Computed values

[r2SCAN+rVV10] SnPt₃K₂Se₆ (P-3m1): ρ_calc = 6.60 g/cm3, decomposition energy (negative if stable) = 4 meV atom⁻¹, atomization energy per atom = 4.08 eV/atom
[r2SCAN] TaNb4C5 (Immm), (103) surface: surface energy per unit area = 2.0 J m⁻²
[HSE06] HgCu₂SiSe₂S₂ (C2): calculated smallest direct band-gap energy Eg,dir = 1.21 eV, calculated Eg^SOC = 1.20 eV
[r2SCAN] BeCoTa₄(102) surface (P4/mcc), no spin: surface energy per unit area = 3.1 J m⁻²
[r2SCAN] TbNi2Sb2 (P4/nmm), (112) surface, no spin: work function Φ = 4.2 eV
[r2SCAN] InBiBa₂S₅ (Cmc2₁): elongation of the equilibrium morphology = 1.03
[HSE06] SnVO4 (I41md): calculated smallest direct band-gap energy Eg,dir = 2.74 eV, calculated Eg^SOC = 2.74 eV
[r2SCAN] WCuBa₂O₆ (I4/mmm): ρ_calc = 7.61 g/cm3, decomposition energy (negative if stable) = 12 meV atom⁻¹, atomization energy per atom = 5.80 eV/atom